Calculated properties

the precursor complex for gas-phase protolysis, MoO2I2 + CH3CH(CH3)OH → MoO2(CH3CH(CH3)O)I + HI (singlet) was studied in ωB97X-D3(BJ), where its Mo-I distance (bond that the reaction breaks) equals 2.65 Å, its Mo-I Mayer bond order (bond that the reaction breaks) equals 0.99, its H-O distance (bond that the reaction breaks) equals 0.97 Å, its H-O Mayer bond order (bond that the reaction breaks) equals 0.93, its Mo-O distance (bond that the reaction forms) equals 2.35 Å and its Mo-O Mayer bond order (bond that the reaction forms) equals 0.23.